First-principles data

Within DFT-r2SCAN, Sr2Ag4In3Ga [P-4m2] is found to have an energy of formation of -0.31 eV/atom.

Within DFT-r2SCAN, Ca2HfSnN4 [P2/m] is found to have a mean Bader charge (Ca) of 1.45 e, a mean Bader charge (Hf) of 2.42 e, a mean Bader charge (Sn) of 2.02 e and a mean Bader charge (N) of -1.83 e.

Within DFT-HSE06, ZnCo(PO4)(OH) [P-1] is found to have a computed least direct gap of 4.43 eV.

CaPd4Cu2 [I4/mmm] was studied in DFT-r2SCAN, where its quadrupole coupling size (Pd) equals 95.7 MHz, its highest NQR line (Pd) equals 27.6 MHz, its field gradient Vzz (Cu) equals 0.32 ×10²¹ V/m², its field gradient's asymmetry (Cu) equals 0.00, its quadrupole coupling size (Cu) equals 1.72 MHz and its highest NQR line (Cu) equals 0.860 MHz.